Simulation summary

a-InZnO (In:Zn = 1:3), O atom (bonded to 3 In and 1 Zn at 1.88 to 2.36 Å), melt-quench model no. 6, without defects | r2SCAN (remark: such values missed their lab check; a learned potential made the glass) | quadrupole coupling C_Q of ¹⁷O 3.03 MHz | field-gradient asymmetry η 0.78
zirconium(IV) oxide (ZrO2) [Pca21, orthorhombic], polar orthorhombic, axes b < c < a, shear on the (001) plane along [010], other stress components relaxed | r2SCAN (remark: this method missed its lab check; the crystal gives way abruptly) | ideal shear strength (first peak of the true stress) 7.40 GPa
lone In atom on free-standing graphene with a single C vacancy, strained by +2% biaxially, at its adsorption site | r2SCAN+rVV10 | Bader charge of In 0.64 e | Hirshfeld moment of In 0.27 μB | net spin moment 3 μB | shortest In-C distance 2.44 Å
monoclinic hafnium(IV) oxide [P21/c, monoclinic], Ti_Hf–F_O pair, charge 0, spin 1/2, on the O site with 3 Hf at a mean 2.08 Å, about C1 symmetry, nucleus: Hf with 7 O at 2.05 to 2.26 Å, 3.57 Å from the atom with the most spin | HSE06 | net spin on the atom (in its Voronoi cell) 0.001 electrons | net d spin on the atom (in its PAW sphere) 0.001 electrons
vitreous MgSiO3, one Kr atom, static geometry at the minimum-energy site of one simulation cell, centre 2.33 Å from the closest atom of the guest-free glass, closest contact Kr···O = 2.74 Å | r2SCAN+rVV10 (remark: a learned potential made the glass; bonds of the glass change) | harmonic wavenumber of the guest with the glass held still (highest mode) 160 cm-1 | harmonic wavenumber of the guest with the glass held still (2nd highest mode) 110 cm-1 | harmonic wavenumber of the guest with the glass held still (3rd highest mode) 70 cm-1
SiH3SiHSiH3 on Si-terminated C54 TiSi2(111) with 15.4 preadsorbed F atoms per nm², A = 1.36 nm² | rev-vdW-DF2 (remark: the surface itself rearranges; the layer rearranges into a lower form than its reference; the layer has a lower arrangement that the search missed; may include a further rebuilding of the surface) | shortest bond from adsorbate Si to surface Si 2.36 Å | longest Si-H bond length within the adsorbate 1.50 Å | longest Si-Si bond length within the adsorbate 2.36 Å
platinum (Pt) [Fm-3m, cubic], (3 -1 1) free surface, stepped surface with (100) terraces, unreconstructed | PBEsol (remark: not checked against measurements) | work function 5.68 eV
reaction of H3O⁺(aq) with the InP model cluster In(OH)2(H2O)-PH2 that hydrolyzes the In–P bond, hydrolysis route, +1 explicit H2O, 1 M etchant | ωB97M-V/C-PCM//B3LYP-D4 (remark: this method missed its lab check; the metal has fewer neighbors than in many solids, so may react far more easily than its film; the metal may hold too few waters; with so few waters the barrier may be far off; ωB97M-V's barriers on metals are below measured ones) | Gibbs energy barrier at 25 °C (largest rise from the reactants or any minimum reached first) 116.9 kJ/mol | log10 of the Eyring rate per bond in s⁻¹ (25 °C, 1 mol/L of etchant) -7.7
reaction Hf(NH2)CpCl2* → HfCp(NH)Cl2* + H* on Hf/N-terminated HfN(100) | optB88-vdW//rev-vdW-DF2 (remark: this method puts whole depositions too far uphill) | reaction energy (each species adsorbed separately) -0.20 eV
a-InGaO (In:Ga = 1:5), O atom (bonded to 3 Ga; 3.40 Å from the defect) at interstitial H (charge +1; as a hydroxyl; nearest metals Ga at 2.3 Å, Ga at 2.5 Å, Ga at 2.7 Å, In at 2.9 Å and In at 3.1 Å) | r2SCAN (remark: not checked against measurements; a learned potential made the glass; without the cell's charged background, about 0.2 eV higher per unit of positive charge; with the core hole its sign may differ) | initial-state O 1s binding-energy shift (relative to its element's mean in the defect-free film) -0.34 eV | initial-state O 1s binding-energy shift (relative to the same atom without the defect) 0.06 eV
reaction CuCl* + H* → Cu* + HCl* on Al/Cu-terminated η2-CuAl(001) (axes b < c < a) | rev-vdW-DF2 (remark: this method missed its lab check; only an estimate, as no saddle converged) | activation barrier from the separately adsorbed reactants 1.89 eV
the reaction SiCl3OC(CH3)(CHC(CH3)(O))* → SiCl2OC(CH3)(CHC(CH3)(O))* + Cl* on Sc/Si-terminated ScSi(010) (axes c < a < b) | RPBE//rev-vdW-DF2 (remark: it probably has a faster way to split) | energy of the transition state relative to the gas-phase reactant -1.43 eV
reaction Mo(PhEt)2* → Mo(cyclo[C(CHCH3)CHCHCHCHCH])(PhEt)* + H* on Mo(321) precovered with 0.6 PhEt per nm², 1.67 nm² cell, PhEt: ethylbenzene | harmonic transition-state theory on optB88-vdW//rev-vdW-DF2 (remark: the same calculation in rev-vdW-DF2 missed its lab check on clean surfaces' barriers; an adsorbate's ring lies on the surface, and has nearly left its metal; may be too fast, as any rise to the separated fragments isn't counted) | log10 of the forward rate constant in s⁻¹ (200 °C) 6.9 | log10 of the forward rate constant in s⁻¹ (300 °C) 7.9 | log10 of the forward rate constant in s⁻¹ (400 °C) 8.6
Al8Mo3 [C2/m], interstitial N next to a vacancy of Al, vacancy on the 4i Al site whose nearest neighbor is Al at 2.68 Å, cell with β = 101° | PBEsol + defect scattering theory (remark: not checked against measurements; only the initial slope, as a whole at.% may add far less) | residual resistivity in the dilute limit (averaged over directions) 1390 μΩ cm per at.%
tetragonal (P42/nmc) Hf0.5Zr0.5O2 with Ge on 6.25% of the cation sites and Ce on 6.25% of the cation sites, stress-free, one quasi-random Hf14Zr14Ge2Ce2O64 cell | HSE06 (remark: not checked against measurements) | calculated band gap (counting any defect levels) 4.18 eV
Ta_i in amorphous Ru50Ti50, inserted into the largest voids, then relaxed, average over sites | r2SCAN (remark: this method missed its lab check; a learned potential made the glass; single hops understate the barrier to diffusion) | barrier of the easiest single hop 1.12 eV